Simulation summary

Bi2O2Se (space group C2/c), (100) surface, 12.4 Å film
functional: BEEF-vdW
remark: doubtful: it includes the strain energy of another functional's geometry
surface energy: 0.23 J/m2